O6 Sn1 Sr2 Ti1 (#225)
functional: RPBE
remark: doubtful
electron effective mass: 0.83 m_e

Mg3 S1 Se1 Te2 Zn1 (#6)
functional: AM05
electron effective mass: 0.19 m_e

Al4 Cd1 Se8 Zn1 (#5)
functional: PBEsol
electron effective mass: 0.18 m_e

Bi2 Br1 Cl1 O4 Sr2 (#38)
functional: PBE
electron effective mass: 0.64 m_e